DFT results

When the coincidence interface of tetragonal WSi2(110) with Si-terminated 3C-SiC(111) (4:9 supercell match, relative rotation 0.2°, with the strain (-1.7% and -2.5%) applied to SiC) is calculated with RPBE (remark: the same calculation in r2SCAN missed its lab check; an idealized interface), the work of adhesion is 3.14 J/m².

When an O atom (bonded to 1 In, 1 Ga and 1 Zn; 3.06 Å from the defect) at interstitial H (charge -1; as H on metal; nearest metals Zn at 1.7 Å, Zn at 1.7 Å, Ga at 2.8 Å, Zn at 3.4 Å and Ga at 3.5 Å) in InGaZnO4 with an amorphous structure is calculated with HSE06 on r2SCAN geometries (remark: such values missed their lab check; a learned potential made the glass; usually not the lowest form at this charge; includes a lasting rearrangement of the glass), the quadrupole coupling C_Q of ¹⁷O is 5.82 MHz.

We ran r2SCAN+rVV10//rev-vdW-DF2 on the reaction AlH2(iPr-amd)* → AlH(iPr-amd)* + H* on Al-terminated θ-CuAl2(001) (iPr-amd: N,N'-diisopropylacetamidinate) (remark: this method puts whole depositions too far uphill) and found that its reaction energy (each species adsorbed separately) is 0.70 eV.

We ran ωB97X-D3(BJ) on gaseous MoI3⁻ (quintet, anion of: molybdenum triiodide) and found that its zero-point energy is 0.046 eV.

When a shorted capacitor of polar (Pca21) Hf0.5Zr0.5O2 (001) between Ti-ended TiN(111) electrodes (8 cation planes thick, ordered alloy, rock-salt TiN strained to fit the film, abrupt single-domain model, polarization counted from cubic fluorite, with 1/6 O added for each outermost cation at its top interface) is calculated with RPBE on r2SCAN+rVV10 geometries (remark: not checked against measurements), the energy difference between the polarities (polarized up minus down) is -0.07 J/m².

When H2 adsorbed on a full inhibitor layer of butylphosphonic acid (bound by BuPO3H2 + OH* → PC4H10O3* + H2O; 3.4 per nm²) on amorphous TiO2 with 4.1 OH per 100 Å² of surface (1.46 nm² surface unit cell, gas-phase pressure of 10 Pa) is calculated with transition-state theory on optB88-vdW//r2SCAN+rVV10 (remark: r2SCAN+rVV10 missed its lab check on layers' densities and losses; one patch of a glass that a learned potential made), the log10 of the equilibrium fractional coverage by the intact molecule, ignoring reactions (250 °C) is -6.5.

When Heusler AlTiCu2 (structure optimized with r2SCAN) is calculated with HSE06 + Boltzmann transport with a constant relaxation time (remark: the same calculation in r2SCAN missed its lab check on Hall coefficients for a constant mean free path), the ordinary weak-field Hall coefficient at 295 K (negative if electron-like) is -1.98 ×10⁻¹⁰ m³/C.

We ran PBEsol on rescaled r2SCAN geometries on a free-standing 0.85 nm diameter [111] nanowire of NiAl [Pm-3m] (24 atoms per repeat, as Al12Ni12, 300 K, current along the wire) (remark: not checked against measurements) and found that its ballistic conductance is 7.49 G₀, its ballistic conductance per cross-sectional area is 1.02 ×10¹⁵ S/m², its ratio to the bulk's ballistic conductance per area is 0.943 and its ratio to the bulk's conductivity (at the same constant relaxation time) is 0.685.

When the gas-phase dissociative electron attachment e⁻ + As2 → As⁻ + As (parent molecule: diarsenic) is calculated with PBE0-D3(BJ)//ωB97X-D3(BJ) (remark: not checked against measurements), the thermochemical threshold energy at 0 K is 2.93 eV.

We ran DFT (r2SCAN) on a free-standing 0.64 nm diameter [111] nanowire of RhSi [P213] (20 atoms per repeat, as Rh10Si10) (remark: not checked against measurements) and found that its excess energy over the bulk crystal (0 K) is 1.127 eV/atom and its excess energy per nominal surface area (0 K) is 2.23 J/m².

When the ligand transfer O* + NbCl5 → O-NbCl4* + Cl*, which hands Cl to a top Hf atom (originally bonded to 5 O) on clean amorphous HfO2 surface (1.19 nm² supercell) is calculated with rev-vdW-DF2//r2SCAN+rVV10 (remark: not checked against measurements; one patch of a glass that a learned potential made; the ligand ends on another atom), the reaction energy (from the separated reactants to the product, at the best site found) is -3.31 eV.

We ran PBEsol ΔSCF on r2SCAN geometries on interstitial F next to interstitial F in diamond cubic Si [Fd-3m] (charge 0, atom: F with 2 Si at 1.74 to 2.13 Å and 1 F at 2.19 Å, part of the defect) (remark: such values missed their lab check, which had only other elements; one k-point can split like atoms by about 0.3 eV) and found that its core-level F 1s binding-energy shift (relative to interstitial F at charge +1) is -2.04 eV.